DFT results

We ran HSE on AlV$_{3}$(010) surface (No. 65) (slab thickness = 6.4 Å) (remark: doubtful: it includes the strain energy of another functional's geometry) and found that its γ$_{surf}$ is 2.15 J m⁻².
When AlIn$_{2}$NAs$_{2}$(100) surface (No. 119) (slab thickness = 5.9 Å) is calculated with r²SCAN, the γ$_{surf}$ is 0.82 J m⁻².
When V$_{5}$Se$_{2}$S$_{2}$(001) surface (No. 12) (slab thickness = 6.4 Å) is calculated with PET-OMat-S (machine-learned potential), the γ$_{surf}$ is 0.52 J m⁻².
When NiIrSi(110) surface (No. 216) (slab thickness = 3.8 Å) is calculated with PET-OMat-S (machine-learned potential), the γ$_{surf}$ is 2.02 J m⁻².
When InSc$_{2}$Se(11$\bar{2}$0) surface (No. 194) (slab thickness = 9.1 Å) is calculated with PET-OMAD-S (machine-learned potential), the γ$_{surf}$ is 1.00 J m⁻².
When Ir$_{2}$TaTi(110) surface (No. 123) (slab thickness = 8.2 Å) is calculated with HISS (remark: doubtful: it includes the strain energy of another functional's geometry), the γ$_{surf}$ is 3.18 J m⁻².
We ran GGA-PBEsol on the (010) surface of MgZn2Se2Te (Cm) (6.2 Å film) and found that its γ$_{surf}$ is 0.42 J m⁻².
When the (100) surface of YScGa (P4/nmm) (6.4 Å film) is calculated with r2SCAN+D3(BJ)+SOC (remark: doubtful: it includes the strain energy of another functional's geometry), the γ$_{surf}$ is 1.44 J m⁻².
We ran GGA-PBEsol on CuRh(110) surface (No. 141) (slab thickness = 11.7 Å) and found that its γ$_{surf}$ is 2.33 J m⁻².
We ran PET-OMat-S (machine-learned potential) on V$_{3}$Mg$_{2}$O$_{8}$(100) surface (No. 12) (slab thickness = 14.6 Å) and found that its γ$_{surf}$ is 0.76 J m⁻².
When D019 Ir$_{3}$W(10$\bar{1}$1) surface (slab thickness = 12.9 Å) is calculated with PET-OMat-S (machine-learned potential), the γ$_{surf}$ is 3.12 J m⁻².
We ran GGA-PBEsol on CrV(110) surface (No. 74) (slab thickness = 4.7 Å) and found that its γ$_{surf}$ is 3.45 J m⁻².
We ran r2SCAN+D3(BJ)-ATM on AlRu$_{3}$Ta$_{4}$(110) surface (No. 123) (slab thickness = 10.6 Å) and found that its γ$_{surf}$ is 2.36 J m⁻².
We ran r²SCAN on the (100) surface of MgBiS2Br (C2/m) (12.6 Å film) and found that its γ$_{surf}$ is 0.39 J m⁻².
We ran HSE on AlGaBa(11$\bar{2}$0) surface (No. 187) (slab thickness = 13.3 Å) (remark: doubtful: it includes the strain energy of another functional's geometry) and found that its γ$_{surf}$ is 0.87 J m⁻².
We ran r²SCAN on dinickel boride(001) surface (No. 62) (slab thickness = 6.2 Å) and found that its γ$_{surf}$ is 2.33 J m⁻².
When potassium nitrite(001) surface (No. 14) (slab thickness = 13.4 Å) is calculated with r²SCAN, the γ$_{surf}$ is 0.14 J m⁻².
When AgPd$_{4}$(001) surface (No. 71) (slab thickness = 13.8 Å) is calculated with HISS (remark: doubtful: it includes the strain energy of another functional's geometry), the γ$_{surf}$ is 1.62 J m⁻².
We ran PET-MAD-S 1.6 (machine-learned potential) on InAu$_{2}$Mg$_{3}$(110) surface (No. 123) (slab thickness = 9.4 Å) and found that its γ$_{surf}$ is 0.82 J m⁻².
When Sn$_{2}$Co$_{4}$ScGe$_{4}$(001) surface (No. 121) (slab thickness = 12.4 Å) is calculated with GGA-PBEsol, the γ$_{surf}$ is 1.47 J m⁻².
We ran HSE on Al$_{3}$PdCo$_{2}$Zr$_{3}$(10$\bar{1}$0) surface (No. 189) (slab thickness = 6.0 Å) (remark: doubtful: it includes the strain energy of another functional's geometry) and found that its γ$_{surf}$ is 2.25 J m⁻².
When PdSc(010) surface (No. 63) (slab thickness = 9.8 Å) is calculated with PET-OMat-S (machine-learned potential), the γ$_{surf}$ is 1.00 J m⁻².
We ran BEEF-vdW on Al$_{2}$Ir(001) surface (No. 63) (slab thickness = 23.1 Å) (remark: doubtful: it includes the strain energy of another functional's geometry) and found that its γ$_{surf}$ is 1.82 J m⁻².
We ran MS-PBEl on the (010) surface of ScWO4 (Cmmm) (13.9 Å film) (remark: doubtful: it includes the strain energy of another functional's geometry) and found that its γ$_{surf}$ is 0.58 J m⁻².